Formula & Symmetry & Functional & Result \\
\hline
Rh₉MnSc₂ & P4/mmm & r2SCAN meta-GGA & largest sphere-integrated spin magnetic moment 3.77 μ_B \\
C₁₇H₁₂N₂O₄ & P1̄ & r²SCAN+rVV10 & ΔE_hull 322 meV atom⁻¹; cohesive energy Ec 5.26 eV atom⁻¹; density 1.49 g cm⁻³ \\
La4Ti3O12 & P-1 & r2SCAN meta-GGA & ΔE_hull 84 meV atom⁻¹; cohesive energy Ec 6.93 eV atom⁻¹; density 5.99 g cm⁻³ \\
Ca2YPt3 & Cmmm & r2SCAN meta-GGA & DOS at the Fermi level (SOC included) 0.37 per eV per atom; E_coh (SOC) 4.97 eV atom⁻¹ \\
MoNbTaTi & Imm2 & r2SCAN meta-GGA & reflectance at 450 nm 53 %; reflectance at 550 nm 53 %; reflectance at 633 nm 58 %; reflectance at 650 nm 59 % \\
SrSbTeO6 & P-31c & r²SCAN shifted to the HSE06 gap & calculated absorption onset relative to the band gap 0.33 eV; threshold energy for direct absorption of 10 per micrometer 1.27 eV; absorption coefficient at 589 nm from direct transitions 0.00 per μm; ideal solar cell efficiency for a 0.5 μm thick absorber with direct absorption only 11.1 % \\
Ti₃Mn₅Ca₇SrO₂₃ & P1 & r²SCAN+U & stiffness coefficient c11 275 GPa; stiffness coefficient c12 125 GPa; stiffness coefficient c13 110 GPa; stiffness coefficient c22 294 GPa; stiffness coefficient c23 109 GPa; stiffness coefficient c33 261 GPa \\
Ca2CuAuP2 & P-6m2 & r2SCAN meta-GGA & calculated electronic band gap Eg with SOC included 0.00 eV \\
C₁₆H₂₂Cl₂N₂O₆PdS₂ & P1̄ & r²SCAN+rVV10 & E_form -0.34 eV atom⁻¹ \\
Zn₆Au₅Rh & Immm & r2SCAN meta-GGA & calculated electronic band gap Eg with SOC included 0.00 eV \\
C10H23NO4 & P-1 & r²SCAN+rVV10 & C 2p orbital occupancy per atom 3.0; occupied C 2p band center relative to the valence band maximum -4.71 eV; H 1s orbital occupancy per atom 0.6; occupied H 1s band center relative to the valence band maximum -5.38 eV; O 2p orbital occupancy per atom 5.1; occupied O 2p band center relative to the valence band maximum -2.53 eV \\
NpIn₂Cl₃F₃ & Amm2 & r2SCAN meta-GGA & mh* (∥ a) 0.39 m0; hole effective mass along the b axis 0.89 m0; hole effective mass along [001] 1.9 m0 \\